{"formula": "SrMgAg2In2", "sg": "No. 164", "xc": "PET-OMat-S (machine-learned potential)", "Voigt–Reuss–Hill shear modulus [GPa]": 16.46, "Young's modulus E in the Hill approximation [GPa]": 43.57, "single-crystal elastic constant C11 [GPa]": 82.69, "single-crystal elastic constant C12 [GPa]": 48.38, "single-crystal elastic constant C13 [GPa]": 20.28, "single-crystal elastic constant C33 [GPa]": 51.31}
{"formula": "Zr6SiSb2", "sg": "No. 189", "xc": "PET-OMAD-S (machine-learned potential)", "Voigt–Reuss–Hill shear modulus [GPa]": 50.53, "Young's modulus E in the Hill approximation [GPa]": 131.2, "single-crystal elastic constant C11 [GPa]": 174.9, "single-crystal elastic constant C12 [GPa]": 76.66, "single-crystal elastic constant C13 [GPa]": 84.51, "single-crystal elastic constant C33 [GPa]": 138.1}
{"formula": "In2Al2PSb3", "sg": "No. 160", "xc": "PET-OMAD-S (machine-learned potential)", "Voigt–Reuss–Hill shear modulus [GPa]": 22.60, "Young's modulus E in the Hill approximation [GPa]": 58.98, "single-crystal elastic constant C11 [GPa]": 83.51, "single-crystal elastic constant C12 [GPa]": 33.78, "single-crystal elastic constant C13 [GPa]": 30.61, "single-crystal elastic constant C33 [GPa]": 96.55}
{"formula": "ZnCoC4N4Se4", "sg": "No. 82", "xc": "MACE-MPA-0 (machine-learned potential)", "Voigt–Reuss–Hill shear modulus [GPa]": 3.92, "Young's modulus E in the Hill approximation [GPa]": 9.60, "single-crystal elastic constant C11 [GPa]": 17.51, "single-crystal elastic constant C12 [GPa]": -1.04, "single-crystal elastic constant C13 [GPa]": 3.49, "single-crystal elastic constant C33 [GPa]": 7.28}
{"formula": "Ti4NbW3Cu4", "sg": "No. 2", "xc": "MACE-MPA-0 (machine-learned potential)", "Voigt–Reuss–Hill shear modulus [GPa]": 73.30, "Young's modulus E in the Hill approximation [GPa]": 193.2, "maximum zone-centre vibrational frequency of the computational cell [1/cm]": 255.7, "E − E(I4mm ordering) [meV/atom]": 3.578, "ν_VRH": 0.318, "longitudinal wave velocity of the polycrystalline aggregate [km/s]": 5.236}
{"formula": "Mg2Cu5O7", "sg": "Imm2", "xc": "PET-OMat-S (machine-learned potential)", "remark": "doubtful: it relaxed to a cell whose proportions differ from the given one's by over 8%", "Voigt–Reuss–Hill shear modulus [GPa]": 18.57, "Young's modulus E in the Hill approximation [GPa]": 53.12, "ν_VRH": 0.431, "longitudinal wave velocity of the polycrystalline aggregate [km/s]": 5.628, "polycrystalline transverse sound velocity [km/s]": 1.964, "θD^el [K]": 292.1}
{"formula": "BaSrSe2O8", "sg": "No. 164", "xc": "PBEsol", "Voigt–Reuss–Hill shear modulus [GPa]": 15.66, "Young's modulus E in the Hill approximation [GPa]": 42.37, "single-crystal elastic constant C11 [GPa]": 73.42, "single-crystal elastic constant C12 [GPa]": 40.01, "single-crystal elastic constant C13 [GPa]": 33.28}
{"formula": "Sr3Ga", "sg": "P4/mmm", "xc": "PET-OMat-S (machine-learned potential)", "Voigt–Reuss–Hill shear modulus [GPa]": 10.04, "Young's modulus E in the Hill approximation [GPa]": 25.04, "single-crystal elastic constant C11 [GPa]": 33.17, "single-crystal elastic constant C12 [GPa]": 11.19, "single-crystal elastic constant C13 [GPa]": 10.35, "single-crystal elastic constant C33 [GPa]": 21.69}